DFT results

ZrAu [P4/mmm], (101) surface, 9.8 Å film | HSE06 | electron work function 4.19 eV
Ga$_2$Au$_2$MgSr [No. 164], (10-10) surface plane, 7.7 Å thick film | PBEsol | electron work function 3.51 eV
PtIr [No. 129], (100) surface plane, 8.2 Å thick film | vdW-DF | electron work function 5.08 eV
WNb$_4$Si$_3$ [No. 140], (101) surface plane, 11.2 Å thick film | r²SCAN | electron work function 4.04 eV
SnGaAg$_2$Sr [No. 44], (010) surface plane, 4.5 Å thick film | r2SCAN+SOC | electron work function 3.58 eV
AgCo$_3$Nb$_2$ [No. 40], (010) surface plane, 4.1 Å thick film | r²SCAN | electron work function 4.11 eV
Y$_6$GeTe$_3$Se$_2$ [No. 12], (010) surface plane, 18.6 Å thick film | r²SCAN | electron work function 2.71 eV
BiSn$_2$Ga$_2$ [No. 127], (100) surface plane, 12.8 Å thick film | HSE06 | electron work function 4.04 eV
ZnNiPt$_2$ [No. 139], (100) surface plane, 9.7 Å thick film | LDA | electron work function 5.46 eV
Sc5Se4S [I4/m], (100) surface, 8.5 Å film | HISS+SOC | electron work function 2.67 eV
AuPtCa$_4$ [No. 123], (101) surface plane, 8.1 Å thick film | r²SCAN | electron work function 2.75 eV
YZr4N4 [I4/m], (001) surface, 9.1 Å film | PBEsol | electron work function 2.57 eV